Task: estimate the r²SCAN result for AsGa6Sb5 (space group Cm, no. 8) (biaxial ε∥ = +1%, (001) plane) (remark: doubtful: the gap is so narrow that the bands may be crossed or inverted).
Answer: theoretical minimum direct band gap 0.035 eV